Calculated properties

At the harmonic transition-state theory on optB88-vdW//rev-vdW-DF2 level, O₂* → 2 O* on C₂H₅-precovered Ru(101̄5) (5.9 C₂H₅/nm²) (1.35 nm² cell) (remark: the same calculation in rev-vdW-DF2 missed its lab check on clean surfaces' barriers; the layer has a lower arrangement that the search missed; the layer rearranges into a higher form than its reference, and a lower one may exist; the search may have missed a lower arrangement of the layer; any barrier to entering the layer is left out) shows a log10 of the reaction probability per collision from the gas (300 °C, if the layer doesn't block it) of 0.0.
According to harmonic transition-state theory on RPBE//rev-vdW-DF2, the reaction CO₂* → CO* + O* on Mo(110) precovered with 7.1 CO per nm² (1.12 nm² cell) (remark: any barrier to entering the layer is left out; no saddle, as the path falls straight to the products) has a log10 of the reaction probability per collision from the gas (300 °C, if the layer doesn't block it) of -4.3.
According to harmonic transition-state theory on r²SCAN+rVV10//rev-vdW-DF2, CH₃CH(CH₃)OH(ads) → CH₃C(CH₃)OH(ads) + H(ads) on Ir(111) at a F precoverage of 11.6 nm⁻² (1.03 nm² cell) (remark: the same calculation in rev-vdW-DF2 missed its lab check on clean surfaces' barriers; the barrier may be too low, as DFT didn't follow the whole path; any barrier to entering the layer is left out; may be too fast, as any rise to the separated fragments isn't counted) has a log10 of the reaction probability per collision from the gas (300 °C, if the layer doesn't block it) of 0.0.
At the harmonic transition-state theory on rev-vdW-DF2 level, the reaction SiH4* → SiH3* + H* on Rh(111) precovered with 1.9 acac per nm² (1.57 nm² cell, acac: acetylacetonate) (remark: this method missed its lab check on clean surfaces' barriers; any barrier to entering the layer is left out; the saddle is mainly another motion than the bond's breaking) shows a log10 of the reaction probability per collision from the gas (300 °C, if the layer doesn't block it) of -0.3.
According to harmonic transition-state theory on r²SCAN+rVV10//rev-vdW-DF2, the reaction Cu(acac)2* → Cu(acac)* + acac* on Al-terminated θ-CuAl2(001) precovered with 5.5 C2H5 per nm² (1.83 nm² cell, acac: acetylacetonate) (remark: the same calculation in rev-vdW-DF2 missed its lab check on clean surfaces' barriers; the surface itself rearranges; the layer rearranges into a higher form than its reference, and a lower one may exist; getting through the layer probably has a higher barrier; may be too fast, as any rise to the separated fragments isn't counted) has a log10 of the reaction probability per collision from the gas (300 °C, if the layer doesn't block it) of -3.5.
According to harmonic transition-state theory on RPBE//rev-vdW-DF2, the reaction Si2H6* → 2 SiH3* on Si-terminated tetragonal MoSi2(112) precovered with 12.1 O per nm² (1.24 nm² cell) (remark: the layer has a lower arrangement that the search missed; the surface itself rearranges; the layer rearranges into a lower form than its reference; may include a further rebuilding of the surface; only an estimate, as no saddle converged) has a log10 of the reaction probability per collision from the gas (300 °C, if the layer doesn't block it) of -29.1.